Simulation summary

According to PBE, PtNiGeSi (space group Pm) (+3% isotropic strain within the (100) plane) has a computed energy band gap of 0.00 eV.
At the MS2 level, Au2In (space group P63/mmc) (remark: doubtful: it includes the strain energy of another functional's geometry) shows an E_f of -0.14 eV per atom.
At the r2SCAN level, AgCuAl3 (space group Cm) (+2.4% axial strain in the [100] direction) (remark: doubtful) shows a maximum first-shell Cu–neighbour separation r_max of 2.965 angstrom.
According to LDA, MgZnSe2 (space group R-3m) (remark: doubtful: the cell is unstable against strain in DFT) has a Voigt–Reuss–Hill shear modulus of 34.41 GPa, a VRH-averaged elastic modulus E of 89.78 GPa, an elastic stiffness c11 of 125.6 GPa, an elastic stiffness c12 of 60.74 GPa, an elastic stiffness c13 of 43.67 GPa and an elastic stiffness c33 of 142.1 GPa.